First-principles data

In3GaSe4 in I-42m by DFT (PBEsol) => cell volume per atom 26 A^3/atom